DFT results

TiV3In2C2 (P3m1, trigonal), neutral In-on-Ti antisite (In_Ti), 32-atom simulation cell, with respect to the elemental phases | r2SCAN | formation energy 3.82 eV
InGaBAs3 (P1, triclinic), neutral In-on-Ga antisite (In_Ga) (site 1 of 2), 24-atom simulation cell, with respect to the elemental phases | r2SCAN | formation energy 0.22 eV